transition-state theory on r²SCAN+rVV10 run on clean 2×1-reconstructed Si(001) surface with one Ge impurity just beneath the reaction site, reaction SiH4(g) → SiH3* + H* (dissociative adsorption) at the two atoms of one dimer (bare Si and bare Si), surface cell area 2.36 nm² (remark: this method missed its lab check on barriers) finished: decadic logarithm of the rate per available site in 1/s, from the gas phase over the barrier, at 1 Torr and 400 °C = 3.8, decadic logarithm of the rate per available site in 1/s, from the gas phase over the barrier, at 1 Torr and 600 °C = 3.6, decadic logarithm of the rate per available site in 1/s, from the gas phase over the barrier, at 1 Torr and 800 °C = 3.6, decadic logarithm of the rate per available site in 1/s, from the gas phase over the barrier, at 1 Torr and 1000 °C = 3.6, common logarithm of the rate constant in s⁻¹ for the adsorbed reactant to cross the barrier at 400 °C = 10.4, common logarithm of the rate constant in s⁻¹ for the adsorbed reactant to cross the barrier at 600 °C = 10.8